1. ordered CoGe₀.₂₅Si₀.₇₅ in No. 146, neutral Co antisite on the Ge site, calculated in a cell of 32 atoms: DFT (PBEsol) (remark: doubtful: the moment doesn't fit the electron count, so bands are partly filled on this k-mesh) total spin magnetic moment of the cell 4.801 μB, maximum atom-resolved spin moment 1.769 μB
2. PbGeCSi in No. 160: AM05 DOS near E_F (about ±0.4 eV) 0.095 states/eV per atom